Computed values

Task: estimate the HSE06+SOC result for Nb2Co2GaBi (I-42d).
Answer: thermopower of the undoped material at 600 K assuming DOS-proportional scattering 240 μV K⁻¹ and thermopower of the undoped material at 900 K assuming DOS-proportional scattering -157 μV K⁻¹

Q: What does r2SCAN meta-GGA give for the 197Au Mössbauer spectrum of CuAuGa2Se4 (I-42m)?
A: The Mössbauer quadrupole splitting of gold is -0.49 mm/s, the main component Vzz of the EFG tensor at Au is -4.60 ×10²¹ V/m² and the Au quadrupolar asymmetry parameter ηQ is 0.00.